Computed values

Within DFT (PBEsol), a neutral Ca monovacancy in AlGa₃Ca in No. 107 (25 atoms per supercell, pure elements as reference) is found to have an energy of formation of 2.52 eV.
Ba₂SO₅ in No. 5 was studied in DFT (PBEsol) (remark: doubtful: two programs disagree under PBEsol), where its electron band mass equals 1.31 m_0.
ordered Zr₀.₅Ti₀.₅Te₂ in No. 10 was studied in rev-vdW-DF2 (remark: doubtful), where its electronic DOS in a window of about ±0.4 eV centered on the Fermi energy equals 0.451 states/eV per atom.
Within HSEsol, substitutional Cu on the Pt site (12-fold site) in Bi₂Pt₇CaP₂ in No. 139 (1/14 substitution) is found to have an electronic DOS in a window of about ±0.4 eV centered on the Fermi energy of 0.289 states/eV per atom.
The (100) surface of NaAgF2 in C2/m (5.4 Å film) was studied in HSEsol, where its theoretical energy band gap equals 3.79 eV.
Within DFT (PBEsol), an In₄CuAg₂(001) slab in No. 12 (film thickness 10.5 Å) is found to have a surface energy of 0.74 J/m2.
Within r2SCAN+SOC, substitutional Ga on the Al site in AlPt₅Mg₄ in No. 123 (1/4 substitution) is found to have an electronic DOS in a window of about ±0.4 eV centered on the Fermi energy of 0.240 states/eV per atom.
a Zn₃Hg₂Se₃Te₂(11-20) slab in No. 160 (film thickness 6.3 Å) was studied in AM05, where its ionization potential (IP) equals 5.23 eV.
Within PET-OMat-S (machine-learned potential), V₆PdPtSi₂Ge₂ in No. 6 is found to have a ΔEf of -0.36 eV atom⁻¹.
Within DFT-LDA, YScIn6 in P4/mmm is found to have an electronic DOS in a window of about ±0.4 eV centered on the Fermi energy of 0.441 states/eV per atom.
Within rVV10, substitutional Te on the Ga site in gallium monosulfide (GaS) in No. 166 (1/14 substitution) is found to have a theoretical occupied-unoccupied gap of 0.000 eV.
Within DFT (PBEsol), Ge substituting for N (site 2 of 3) in Ba2VN3 in Cmce (1 in 12) is found to have a theoretical max. energy gap near EF of 0.558 eV and a theoretical occupied-unoccupied gap of 0.000 eV.